- Al(acac)(CH3) adsorbed on Al/Cu-terminated θ-CuAl2(101), acac: acetylacetonate: rev-vdW-DF2 shortest Al–Cu bond length between adsorbate and surface 2.42 Å, shortest bond between an Al atom of the adsorbate and an Al atom of the surface 2.97 Å, shortest C–Al bond length between adsorbate and surface 2.11 Å, shortest O–Al bond length between adsorbate and surface 1.92 Å, aluminum–carbon bond length in the adsorbate 1.95 Å, longest carbon-carbon bond length in the adsorbate 1.53 Å